According to r²SCAN+rVV10, orthorhombic SrCuO2 has a volume of 13.3 Å³ per atom.
According to GGA-PBEsol, Mn13Fe3 in Amm2 (-2.4% biaxial strain in the (100) plane) (remark: doubtful) has a longest distance from Mn to its first shell of neighbours of 2.543 Å and a strain normal to the (100) plane of 2.660 %.
According to PET-OMat-S (machine-learned potential), GeSi4C in Imm2 has a lowest optical phonon at the zone centre (negative if imaginary) of 148.5 cm⁻¹.
At the AM05 level, NbMoAuAl5 in Pmm2 shows a calculated band gap of 0.00 eV.